DFT results

## MnS2 [Fd-3m], (001) surface, 4.7 Å film
SevenNet-0 (machine-learned potential) results
surface energy: 0.40 J/m2

## MoSi3C4(11-20) surface [P3m1, trigonal], thickness t = 7.8 Å
PBE results
surface energy: 2.25 J/m2

## ordered Ga0.4In0.6As(11-20) surface [R3m, rhombohedral], thickness t = 4.2 Å
PBEsol results
surface energy: 0.46 J/m2

## MnNbO4(100) surface [I-4m2, tetragonal], thickness t = 3.9 Å
PBE results
surface energy: 0.31 J/m2

## HfTa3(010) surface [Cmmm, orthorhombic], thickness t = 11.8 Å
LDA results
remark: doubtful: it includes the strain energy of another functional's geometry
surface energy: 2.32 J/m2

## zinc metasilicate(001) surface [C2/m, monoclinic], thickness t = 11.0 Å
MACE-MPA-0 (machine-learned potential) results
surface energy: 0.67 J/m2

## CsLuS2(11-20) surface [R-3m, rhombohedral], thickness t = 4.0 Å
PBEsol results
remark: doubtful: it includes the strain energy of another functional's geometry
surface energy: 0.43 J/m2

## ferroelectric lithium tantalate(11-20) surface, thickness t = 5.2 Å
LDA results
remark: doubtful: it includes the strain energy of another functional's geometry
surface energy: 1.51 J/m2